Calculated properties

Compound; Space group; Case; Method; Result
carbon dioxide; P42/mnm; -; LDA; theoretical band-gap energy 6.44 eV
gadolinium orthovanadate; P4/nbm; -; r2SCAN; net spin moment 1.17 Bohr magnetons per atom
PtVTi2N; P4/mmm; biaxially strained by -1% in the (110) plane; PBEsol+DMFT; "largest long-lived d-shell local moment in the paramagnetic state 0.627 Bohr magnetons; largest instantaneous d-shell magnetic moment 1.942 Bohr magnetons; mass enhancement m*/m 1.518"
CuGa2AsS2; I-4m2; -; HSE06; theoretical band-gap energy 1.20 eV